Simulation summary

LaSiBO5 stillwellite (#144) | an optimally tuned hybrid with spin-orbit coupling | calculated energy band gap 8.67 eV
Hf2TaSi2 (#127) | DFT-r2SCAN | calculated energy band gap 0.00 eV
BeZnSi2P4 (#82) | DFT-HSE06 | calculated energy band gap 1.95 eV
Ti8Al4C3O (#164) | DFT-HSE06 | calculated energy band gap 0.00 eV